Simulation summary

## Hf1 Pt6 Sn1 in P4/mmm, tetragonal
DFT-r2SCAN results
G: 85 GPa
tensile modulus: 226 GPa

## Ir1 Mo1 Pt2 in I4/mmm, tetragonal
DFT-r2SCAN results
G: 134 GPa
tensile modulus: 350 GPa